Computed values

* CdTi4ON2 in P-6m2: r2SCAN meta-GGA mean atomic volume 11.9 Å³/atom